Calculated properties

r2SCAN meta-GGA run on ZrCu₃Si₂ (C2/m, No. 12) finished: plasma frequency ωp = 3.86 eV, RMS Fermi velocity = 5.64 ×10⁵ m/s, ρλ = 19.5 ×10⁻¹⁶ Ω m², lowest Drude plasma frequency = 3.53 eV, maximum plasma energy ħω_p = 4.14 eV, ρλ product along the best axis = 17.2 ×10⁻¹⁶ Ω m²
r2SCAN meta-GGA run on Mg5In6 (C2/m) finished: plasma frequency ωp = 6.62 eV, RMS Fermi velocity = 10.2 ×10⁵ m/s, ρλ = 12.3 ×10⁻¹⁶ Ω m², lowest Drude plasma frequency = 5.76 eV, maximum plasma energy ħω_p = 7.32 eV, ρλ product along the best axis = 10.4 ×10⁻¹⁶ Ω m²
r2SCAN meta-GGA run on CaZn₁₁Ga (C2/m, No. 12) finished: plasma frequency ωp = 5.73 eV, RMS Fermi velocity = 9.89 ×10⁵ m/s, ρλ = 15.9 ×10⁻¹⁶ Ω m², lowest Drude plasma frequency = 4.93 eV, maximum plasma energy ħω_p = 6.98 eV, ρλ product along the best axis = 11.4 ×10⁻¹⁶ Ω m²
r2SCAN meta-GGA run on CePt₂Ge₂ (P4/nmm, No. 129) finished: plasma frequency ωp = 3.61 eV, RMS Fermi velocity = 3.98 ×10⁵ m/s, ρλ = 16.8 ×10⁻¹⁶ Ω m², lowest Drude plasma frequency = 2.33 eV, maximum plasma energy ħω_p = 4.10 eV, ρλ product along the best axis = 13.4 ×10⁻¹⁶ Ω m²
r2SCAN meta-GGA run on AgIn12Ga6 (R-3) finished: plasma frequency ωp = 4.94 eV, RMS Fermi velocity = 7.59 ×10⁵ m/s, ρλ = 16.4 ×10⁻¹⁶ Ω m², lowest Drude plasma frequency = 4.80 eV, maximum plasma energy ħω_p = 5.20 eV, ρλ product along the best axis = 14.9 ×10⁻¹⁶ Ω m²
r2SCAN meta-GGA run on Sc₅SiO₅ (C2/m, No. 12) finished: plasma frequency ωp = 2.64 eV, RMS Fermi velocity = 4.63 ×10⁵ m/s, ρλ = 33.6 ×10⁻¹⁶ Ω m², lowest Drude plasma frequency = 1.51 eV, maximum plasma energy ħω_p = 3.93 eV, ρλ product along the best axis = 16.0 ×10⁻¹⁶ Ω m²
r2SCAN meta-GGA run on MgZrCo₂ (P4/mmm, No. 123) finished: plasma frequency ωp = 3.70 eV, RMS Fermi velocity = 5.28 ×10⁵ m/s, ρλ = 19.3 ×10⁻¹⁶ Ω m², lowest Drude plasma frequency = 2.70 eV, maximum plasma energy ħω_p = 4.11 eV, ρλ product along the best axis = 15.6 ×10⁻¹⁶ Ω m²
r2SCAN meta-GGA run on La2MnIr2 (Immm) finished: plasma frequency ωp = 2.84 eV, RMS Fermi velocity = 3.15 ×10⁵ m/s, ρλ = 21.3 ×10⁻¹⁶ Ω m², lowest Drude plasma frequency = 2.38 eV, maximum plasma energy ħω_p = 3.46 eV, ρλ product along the best axis = 14.8 ×10⁻¹⁶ Ω m²